Simulation summary

Q: What does rVV10 give for Ca2CdI2Br4 in C2/m?
A: The formation enthalpy is -1.82 eV/atom.

Task: estimate the WC result for SiSO in I212121 (remark: doubtful: the cell and its end members may not have kept one structure).
Answer: alloy formation enthalpy from the I-42d parent compounds SiS2 and SiO2 102.6 meV/atom